Simulation summary

amorphous InGaZnO4, Ga atom (bonded to 4 O; 3.48 Å from the defect) at interstitial H (charge -1; as H on metal; nearest metals Zn at 1.7 Å, Ga at 1.9 Å, In at 3.0 Å, In at 3.3 Å and Zn at 3.4 Å) by r²SCAN (remark: such values missed their lab check; a learned potential made the glass; usually not the lowest form at this charge) → quadrupole coupling C_Q of ⁷¹Ga -18.7 MHz, field-gradient asymmetry η 0.14